Computed values

* YScPtAg (space group P4mm, tetragonal): r2SCAN meta-GGA Ag 4d electron count per atom (filled states) 9.7, E_F-referenced center of mass of the occupied Ag 4d partial DOS -5.31 eV